formula  symmetry  functional  mean interband ε2 from 800 to 2500 nm
HfNiAuAl  P-3m1  r2SCAN meta-GGA  24
Zr3Rh2Si3  Cmcm  r2SCAN meta-GGA  25
Y2PtSn4  Amm2  r2SCAN meta-GGA  27
Y3Rh2Sn4  C2/m  r2SCAN meta-GGA  28
ZrTa2Te6  C2/m  r2SCAN+rVV10  16
Ba2Pt2Ag  Immm  r2SCAN meta-GGA  17
Mg7In2Ga  P3m1  r2SCAN meta-GGA  16
MnPd2Pt5  I4/mmm  r2SCAN meta-GGA  62
Dy2Al  Pnma  r2SCAN meta-GGA  36
YGeSb  Cmcm  r2SCAN meta-GGA  31
TiPdZn  I4mm  r2SCAN meta-GGA  28
SrRuPdAs2  I-4m2  r2SCAN meta-GGA  21
Nb3V8W  P3m1  r2SCAN meta-GGA  50
Y3Au2In4  C2/m  r2SCAN meta-GGA  31
Pd4AgB  Immm  r2SCAN meta-GGA  51
HfZr  P-6m2  r2SCAN meta-GGA  37
Ba2Pd2Cu  C2/c  r2SCAN meta-GGA  25
MgIr2Zn6  R-3m  r2SCAN meta-GGA  28
Pd7Pt2In3  Fmmm  r2SCAN meta-GGA  29
NiPd4Zn3  P4/mmm  r2SCAN meta-GGA  39
HfNiRhIr  Pmmm  r2SCAN meta-GGA  37
La2PdCu3As4  P-4m2  r2SCAN meta-GGA  21
YAuSb  P3m1  r2SCAN+rVV10  9.9
FeCo3Ir4  I4/mmm  r2SCAN meta-GGA  73
Ca2AuGa3Al4  P-4m2  r2SCAN meta-GGA  24
Ag7Au2In2Sn  Imm2  r2SCAN meta-GGA  52
Ti2Rh3Ir3  Pm  r2SCAN meta-GGA  40
Nb7Fe3B8  P6/mmm  r2SCAN meta-GGA  43
Tb5Si3B  P63/mcm  r2SCAN meta-GGA  25
YCu2Sn  P63/mmc  r2SCAN meta-GGA  22
Ni3PtSi2  P4mm  r2SCAN meta-GGA  33
Ag5Zn  R-3c  r2SCAN meta-GGA  22